Calculated properties

| crystal | case | theory | remark | harmonic vibrational frequency of the O-H stretch [cm⁻¹] | O–H bond distance [Å] | Q<sub>B</sub>(H) [e] |
|---|---|---|---|---|---|---|
| H at an interstitial site in a-InGaZnO<sub>4</sub> | charge state q = -1, hydroxyl with r(O–Ga) = 2.15 Å, r(O–In) = 2.30, 2.40 Å and r(H···O) = 2.18 Å to the next O | DFT-r2SCAN | a learned potential made the glass; this method's wavenumbers just missed their lab check | 3628 | 0.973 | 0.58 |
| amorphous indium gallium zinc oxide (In:Ga:Zn = 2:1:1 in atomic ratio) with interstitial hydrogen | charge state q = -1, hydroxyl with r(O–Zn) = 1.91, 2.00 Å and r(H···O) = 1.69 Å to the next O | DFT-r2SCAN | a learned potential made the glass; this method's wavenumbers just missed their lab check | 3353 | 0.979 | 0.60 |
| amorphous indium gallium zinc oxide (In:Ga:Zn = 4:1:1 in atomic ratio) with interstitial hydrogen | charge state q = +1, hydroxyl with r(O–In) = 2.06, 2.15 Å and r(H···O) = 1.69 Å to the next O | DFT-r2SCAN | a learned potential made the glass; this method's wavenumbers just missed their lab check | 3149 | 0.993 | 0.62 |
| interstitial H in amorphous In-Ga oxide (In:Ga = 2:1) | charge +1, as a hydroxyl whose O is bonded to Ga at 1.86 Å, In at 2.16 Å, with the next O 1.51 Å from H | DFT-r2SCAN | a learned potential made the glass; this method's wavenumbers just missed their lab check | 2578 | 1.026 | 0.63 |